Computed values

Calculations on orthorhombic In2Al2P3As [Pmm2] with HSE06@PBE yield a calculated maximum bandgap in the neighbourhood of the Fermi energy of 2.037 eV and a calculated energy of the lowest unoccupied state relative to the highest occupied state of 2.037 eV.
Calculations on the (11-20) hexagonal InAu2Bi surface [P-6m2] (8.8 Å thick film) with PBEsol yield a surface energy of 0.7 J/m2.
With PBEsol, we obtain for the (001) B1 silver monochloride surface (21.8 Å thick film) an ionization energy of 5.3 eV. Experiment gives AgCl (Fm-3m) an ionisation energy of 6 eV (photoemission threshold).
With r2SCAN+D3(BJ), we obtain for a freestanding sheet of CdI2-type hafnium(IV) sulfide (number of layers: 3) a conduction band minimum below the vacuum level of 5.1 eV.
With SevenNet-l3i5 (machine-learned potential), we obtain for lithium on the cobalt site (Li(Co)) in CsCl-type SiCo [Pm-3m] (sublattice concentration 1/16) a ΔE_sub of 0.3 eV.
With PET-OMat-S (machine-learned potential), we obtain for the (010) orthorhombic ZrGeSi surface [Fdd2] (4.6 Å thick film) a surface energy of 1.3 J/m2.
With LDA, we obtain for a sheet of δ-GaSe [P63mc] (1 layer) a directionally averaged hole effective mass (harmonic mean) of 3.144 m_e.
Calculations on the (010) surface plane of orthorhombic indium monoantimonide (InSb) [Pmmn] (12.0 Å thick film) with PET-OMat-S (machine-learned potential) yield a surface energy of 0.2 J/m2.